Calculations on InGaScAlO6 in Cm, #8 with PBE (remark: doubtful) yield a hole mass (harmonic mean over directions) of 3.760 m_e.

With r2SCAN, we obtain for AgCuIn4 in I422, #97 (remark: doubtful: it includes the strain energy of another functional's geometry) a formation energy of 0.0 eV per atom.

With SevenNet-0 (machine-learned potential), we obtain for a neutral yttrium vacancy defect (site 2 of 2) in Y2TaNbO8 in C2, #5 (24-atom supercell, referenced to the pure elements) a formation energy of 14.1 eV.

Calculations on the (110) surface plane of LiAg2Cd in Fm-3m, #225 (4.7-Å-thick slab) with PBE yield a computed band gap of 0.0 eV.

Calculations on a sheet of BiInSb2Te6 in Cm (1 layer) with LDA (remark: doubtful) yield an ionization potential of 5.3 eV.

Calculations on an ultrathin sheet of ordered In0.5Ga0.5Se in R3m, #160 (thickness 1 layer) with PBE+D3(BJ) (remark: doubtful) yield an electron affinity of 4.3 eV.

With PBEsol, we obtain for Hf2Ti2VN5 in Imm2, #44 a net magnetic moment of 0.0 μB per atom.

With PBE, we obtain for a (11-20)-oriented film of ordered Cd0.5Hg0.5Te (~7 Å thick ({110} of the parent cubic lattice), outermost Te replaced by S) an electron affinity of 5.0 eV.

With PBEsol, we obtain for the (110) surface plane of Fe2PtPd in Pmmm, #47 (4.3-Å-thick slab) a density of states within about 0.2 eV of the Fermi level of 0.927 states/eV per atom, a spin polarisation near the Fermi level of -58.71 % and a largest spin moment on one atom of 3.013 μB.

With LDA, we obtain for NiN2O6 in Pa-3, #205 (remark: doubtful) a computed widest gap near the Fermi level of 1.197 eV.

With r2SCAN, we obtain for a neutral hydrogen interstitial in GaAl2P3 in Imm2, #44 (30-atom supercell, referenced to the pure elements) a formation energy of 2.1 eV.

Calculations on a neutral molybdenum-on-tungsten antisite in ordered W0.5Mo0.5O3 in P4mm, #99 (32 atoms per supercell) with r2SCAN yield a computed widest gap near the Fermi level of 0.377 eV and a computed gap between filled and empty levels of 0.377 eV.